formula & system & theory & remark & solution energy (taking up hexagonal La2O3 and H2O and giving off monoclinic HfO2) [eV per La] \\
\hline
a free-standing (-111) film of 6 cation layers cut from monoclinic (P21/c) HfO2 & bare, doped with 1 La for Hf and 1 interstitial H per 44 Å² cell, dopants in the middle layers & one-shot HSE06 on r2SCAN+rVV10 orbitals and geometries & not checked against measurements & 1.153 \\
a free-standing (101) film of 6 cation layers cut from tetragonal (P42/nmc) Hf0.5Zr0.5O2 & indexed on a 3.6 × 3.6 × 5.2 Å cell, Hf and Zr in alternate planes, bare, doped with 1 La for Hf and 1 interstitial H per 45 Å² cell, dopants in the middle layers & one-shot HSE06 on r2SCAN+rVV10 orbitals and geometries & not checked against measurements; the doped film is only metastable & 0.175 \\